Calculated properties

| Crystal | Symmetry | Functional | Average volume per atom [Å^3/atom] |
|---|---|---|---|
| monoclinic Sr6PN2I3 | C2/m, #12 | r2SCAN+rVV10 | 29 |
| monoclinic NaTl2In3Br6 | C2/m, #12 | r2SCAN+rVV10 | 33 |
| triclinic KHg2ZnF8 | P-1, #2 | r²SCAN | 15 |
| Y3PS6 | Cmc21 | r²SCAN | 24 |